{"formula": "Cs2Ba4CuZn4Ge4Si25", "sg": "P1", "xc": "r2SCAN", "net magnetization [μB per atom]": 0.00}
{"formula": "Cs2Ta2Te3S3", "sg": "C2", "xc": "r2SCAN+rVV10", "volume [Å³/atom]": 32.5}
{"formula": "OsRh15As8", "sg": "P-42m", "xc": "r2SCAN", "formation enthalpy [eV/atom]": -0.45}
{"formula": "Li2Ba2SrCaSi2N6", "sg": "C2/c", "xc": "an estimate of Ce³⁺'s light (r2SCAN+U ΔSCF and a learned potential's force constants, scaled to measurement)", "estimated Ce³⁺ 5d→4f emission energy [eV]": 0.72}
{"formula": "CoMnO2", "sg": "I-42d", "xc": "r2SCAN+U", "formation enthalpy [eV/atom]": -1.59}
{"formula": "Ti4C3Sb", "sg": "P63/mmc", "xc": "r2SCAN", "volume [Å³/atom]": 12.4}
{"formula": "ZrMnFe", "sg": "Imma", "xc": "r2SCAN", "volume [Å³/atom]": 15.3}
{"formula": "Zn3CoSe4", "sg": "Pmc2_1", "case": "(010) surface", "xc": "the study of adsorption in HSE06 (starting from r2SCAN's structures)", "energy of adsorption of CO from the Heyd–Scuseria–Ernzerhof (HSE06) functional [eV]": -0.19}
{"formula": "CaAg2O4", "sg": "C2/c", "xc": "r2SCAN", "formation enthalpy [eV/atom]": -0.98}
{"formula": "Cu2WO4", "sg": "I-42d", "xc": "r2SCAN+U+rVV10", "mass per unit volume [g/cm³]": 6.82, "formation energy ΔEcp relative to the most competing phases [meV per atom]": 175}
{"formula": "Sr4Ca6(O2)(PO4)6", "sg": "P-3", "xc": "r2SCAN", "formation enthalpy [eV/atom]": -3.08}
{"formula": "KLuCu3Ni3(P2O7)4", "sg": "P2", "xc": "r2SCAN+U", "G-modulus [GPa]": 50, "elastic modulus [GPa]": 130}
{"formula": "alpha-LiSiON", "xc": "r2SCAN", "formation enthalpy [eV/atom]": -2.04}
{"formula": "Ta2Ga5Al", "sg": "I-4m2", "xc": "HSE06", "theoretical band gap [eV]": 0.00}
{"formula": "Rb2SrF4", "sg": "Pbam", "xc": "r2SCAN+rVV10", "volume [Å³/atom]": 20.6}
{"formula": "MgNi4In", "sg": "F-43m", "xc": "r2SCAN", "bulk modulus K [GPa]": 150}
{"formula": "Ti5Ga2", "sg": "Imma", "xc": "PBEsol", "G-modulus [GPa]": 62, "elastic modulus [GPa]": 161}
{"formula": "La22EuThCu24Bi32", "sg": "I-4", "xc": "r2SCAN+rVV10", "volume [Å³/atom]": 25.1}
{"formula": "(AsH3)(As4S4)", "sg": "P1", "xc": "DD-RSH-CAM with spin-orbit coupling", "theoretical band gap [eV]": 3.52}
{"formula": "NiHfO3", "sg": "R3c", "xc": "PBEsol", "G-modulus [GPa]": 71, "elastic modulus [GPa]": 189}
{"formula": "Sc2FeGe2", "sg": "C2/m", "case": "(20-1) surface", "xc": "r2SCAN", "electron work function [eV]": 3.24}
{"formula": "Cu4Be", "sg": "I4/mmm", "xc": "r2SCAN", "formation enthalpy [eV/atom]": -0.04}
{"formula": "cupric nitrate (Cu(NO3)2)", "sg": "Pmc2_1", "xc": "r2SCAN+U+rVV10", "net magnetization [μB per atom]": 0.00}
{"formula": "Sc3Ru2GaGe2", "sg": "Cmcm", "xc": "r2SCAN", "formation enthalpy [eV/atom]": -0.71}